| Formula | Space group | experimental value | Functional | Remark | Formation energy [eV per atom] |
|---|---|---|---|---|---|
| TlPtF3 | Pm-3m | - | DFT (PBEsol) | - | -1.1 |
| InAl5As3P3 | P3m1 | - | MS2 | doubtful: it includes the strain energy of another functional's geometry | -0.6 |
| FeCo2Sn | P4/mmm | - | DFT (PBEsol) | - | 0.0 |
| PbSiO3 | Pm-3m | PbSiO3 (phase not stated): formation enthalpy = -1145.7 kJ/mol, or -2.3749 eV/atom (298 K) | HSE06 hybrid DFT | - | -1.8 |
| C5FeS5 | C2/c | - | MS-PBEl | doubtful: it includes the strain energy of another functional's geometry | 0.7 |
| Mg2RhAl | P63/mmc | - | DFT (PBEsol) | - | -0.5 |
| K3Na2Br5 | I4/mmm | - | HSE06 hybrid DFT | doubtful: it includes the strain energy of another functional's geometry | -1.8 |
| Ag2CdSnSe2Te2 | Aem2 | - | OFR2 | doubtful: it includes the strain energy of another functional's geometry | -0.2 |
| MnRhNiGa | Pmmm | - | AM05 | doubtful: it includes the strain energy of another functional's geometry | -0.3 |
| CoAg4Cu5 | P3m1 | - | PET-OMat-S (machine-learned potential) | - | 0.2 |
| NaMgAsO4 | I-4 | - | r2SCAN meta-GGA | - | -2.1 |
| CaAg2Se2 | P-3m1 | - | vdW-DF3-opt1 | doubtful: it includes the strain energy of another functional's geometry | -0.9 |